First-principles data

the aqueous oxidation of the Si-Ge bond of SiH2(OH)-GeH3 (a cluster model of SiGe) by ClO⁻, 3 further explicit waters, etchant at 1 mol/L, one-step oxidation | DLPNO-CCSD(T)/CBS//B3LYP-D4 plus ωB97M-V/SMD solvation (remark: this method missed its lab check; the change with temperature is unreliable; only the oxidant's O transfer was searched, and its Cl transfer may be much faster; ωB97M-V's barriers for Ge and SiGe are far above those from measured etch rates) | base-10 logarithm of the per-bond Eyring rate in s⁻¹ at 80 °C and an etchant concentration of 1 mol L⁻¹: 5.7
zirconium carbide (space group Fm-3m, no. 225), Re(i) diffusion | RPBE on r2SCAN geometries (remark: not checked against measurements) | 3D migration barrier: 0.44 eV | dissolution energy of Re at the rate-limiting saddle point (reference: bulk rhenium): 8.91 eV
single Ag adatom on 4H-SiC(0001), with one H on each top Si atom | transition-state theory on r2SCAN+rVV10 (remark: this method missed its lab check on barriers; the search for paths was incomplete; only a scale, as the barrier is under 3 kT) | rate constant k_hop(25 °C) per path, easiest direction: 2.2e+11 s⁻¹ | rate constant k_hop(100 °C) per path, easiest direction: 2.6e+11 s⁻¹ | rate constant k_hop(250 °C) per path, easiest direction: 3.1e+11 s⁻¹ | rate constant k_hop(400 °C) per path, easiest direction: 3.4e+11 s⁻¹
normal Hf-O bond at the orthorhombic HfO2(100)/amorphous SiO2 interface, 0.6 Å into the orthorhombic HfO2 from interface 1, total charge 0, reaction: Hf-O + H2O → Hf-OH + H-O | RPBE + transition-state theory with a kT/h prefactor (remark: one path at one site in one model; a route with other bond changes is lower; not checked against measurements) | log₁₀ of the forward reaction rate (s⁻¹) including zero-point energy at 125 °C: -1.2 | log₁₀ of the forward reaction rate (s⁻¹) including zero-point energy at 400 °C: 4.8 | log10 of the ZPE-corrected reverse rate constant in s⁻¹ at 125 °C: 6.5 | log10 of the ZPE-corrected reverse rate constant in s⁻¹ at 400 °C: 9.3
amorphous In-Ga oxide (In:Ga = 2:1), In atom (bonded to 5 O at 2.04 to 2.21 Å), defect-free, quenched sample 6 | r2SCAN (remark: such values missed their lab check, which had only other elements; a learned potential made the glass) | ¹¹⁵In quadrupolar coupling constant C_Q: 236 MHz | quadrupolar asymmetry: 0.58
amorphous indium zinc oxide with an atomic In:Zn ratio of 5:1, O atom (bonded to 4 In; 3.61 Å from the defect) at interstitial H (charge -1; as a hydroxyl; nearest metals In at 2.4 Å, In at 2.7 Å, In at 2.8 Å, In at 2.8 Å and Zn at 3.2 Å) | r2SCAN (remark: not checked against measurements; a learned potential made the glass; it may ionize in a larger cell; metals trap two of the electrons, and in HSE06 such forms are almost never as stable as charge +1; includes a lasting rearrangement of the glass; without the cell's charged background, about 0.2 eV higher per unit of positive charge; with the core hole its sign may differ) | initial-state O 1s core-level binding energy shift relative to the O average in the defect-free film: 0.52 eV | initial-state O 1s core-level binding energy shift relative to the same atom in the defect-free structure: 0.11 eV
the aqueous cleavage of the Si-Si bond of Si(SiH3)2(OH)-SiH3 (a cluster model of silicon) by OH⁻, no further explicit waters, etchant at 1 mol/L, associative path | B3LYP-D4/C-PCM (remark: this method missed its lab check; with so few waters the barrier may be far off) | free energy rise between the two structures that determine the ωB97M-V barrier (25 °C): 70.6 kJ mol⁻¹
single Hf atom on free-standing monolayer 1H-MoSe2 with a V_MoSe6 vacancy complex (one Mo and its six Se neighbours missing) | RPBE on r2SCAN+rVV10 geometries (remark: not checked against measurements; the empty opening is metastable; a trap on the path costs more to leave; leaving the opening costs more) | penetration barrier through the sheet from the landing site: 0.29 eV
amorphous In-Ga-Zn oxide (In:Ga:Zn = 1:3:6), Zn atom (neighbours O at 2.01, 2.01 and 2.02 Å; H at 1.75 Å; nearest metal Ga at 2.86 Å; 1.75 Å from the defect) at an O vacancy holding two H (charge 0; as two H on metals; the missing O was bonded to 1 Ga and 3 Zn; nearest metals Ga at 1.6 Å, Zn at 2.1 Å, Zn at 2.2 Å, Zn at 2.7 Å and Zn at 3.4 Å) | r2SCAN ΔSCF (remark: not checked against measurements; a learned potential made the glass) | Zn 2p XPS binding energy shift vs. the mean over Zn atoms in the defect-free film: 0.58 eV
NaCl-type AlN with 4.17% Ga and 4.17% Y substitution on the cation sublattice, unstressed, disorder represented by a single Al44Ga2Y2N48 quasirandom cell | r2SCAN+rVV10 (remark: not checked against measurements) | unit-cell parameter a: 4.092 Å
ordered ZnSe0.25S0.75 (space group P-43m, no. 215), C on the Zn site (C(Zn)), chemically ordered alloy | G0W0@r2SCAN + r2SCAN relaxation energies (remark: a charge may not be stable; the host's gap may be too narrow; not converged with the cell's size; not checked against measurements) | (+/0) donor level above the valence band: 1.60 eV | (0/−) acceptor level above the valence band: 1.88 eV
beta-silicon nitride, Re on the Si site (Re(Si)), charge +2, spin 1/2, about Cs symmetry, nucleus: Si with 4 N at 1.71 to 1.77 Å, 3.05 Å from the atom with the most spin | DD-PBE0 on HSE06 geometries (remark: the isotropic part lacks core polarization) | isotropic HFCC of ²⁹Si: -35.4 MHz | anisotropic part b of the silicon-29 hyperfine interaction (where A∥ = a + 2b): -2.82 MHz
amorphous indium zinc oxide with an atomic In:Zn ratio of 2:1, Zn atom (bonded to 5 O; to 4 O without the defect; 2.84 Å from the defect) at interstitial H (charge -1; as a hydroxyl; nearest metals Zn at 2.4 Å, In at 2.5 Å, Zn at 2.8 Å, Zn at 2.8 Å and Zn at 2.9 Å) | LAK on r2SCAN geometries (remark: such values missed their lab check; a learned potential made the glass; it may ionize in a larger cell; metals trap two of the electrons, and in HSE06 such forms are almost never as stable as charge +1; includes a lasting rearrangement of the glass) | nuclear quadrupole coupling constant C_Q of ⁶⁷Zn: -9.8 MHz
third intermediate in the aqueous cleavage of the Si-N bond of SiF3-NHSiH3 (a cluster model of silicon nitride) by F⁻, 6 further explicit waters, etchant at 1 mol/L, associative path; at this point: adduct | ωB97M-V/SMD//B3LYP-D4 | bond order (Wiberg) of the Si–N linkage to the departing fragment: 0.44 | intrinsic atomic orbital partial charge on the central silicon atom: 1.97 e | leaving-nitrogen IAO charge: -0.95 e | Wiberg bond order (WBO) of the new silicon–oxygen bond: 0.46
clean NiSi(010) slab (Miller indices referred to the Pnma cell with b shortest), surface Ni atom (bonded to 4 Si, and to C of the adsorbate; 0.3 Å above the adsorbate-free surface's top heavy atom; one of 2 alike) beside intact adsorbed dicobalt hexacarbonyl tert-butylacetylene, adsorbate coverage of 0.44 per nm² | r2SCAN ΔSCF on r2SCAN+rVV10 geometries (remark: its lab check passed, but had no case like this; the thin slab distorts; the surface is metastable, as it has a lower form; partly dissociated, with a bond stretched by over 18%; a bond of the surface opens) | Ni 2p3/2 core-level shift with respect to the substrate line: -0.47 eV | Ni 2p3/2 BE shift from the substrate line (initial-state part only): -0.38 eV | final-state (screening) contribution to the Ni 2p3/2 binding energy shift from the substrate line: -0.09 eV
GaN(10-10) (clean surface), C atom (in C4H10AlO; bonded to 3 H and Al) of reacted AlMe2(OiPr) (split into C4H10AlO (on Ga and N) and CH3 (on Ga)), adsorbate coverage of 1.01 per nm² | r2SCAN on r2SCAN+rVV10 geometries (remark: other products may be lower) | initial-state Bader charge of C (no core hole): -0.66 e | q_Bader(C) with the core hole (hole charge included): -1.37 e | adsorbate Bader electron gain in the core-hole state (overstates charge transfer): 0.19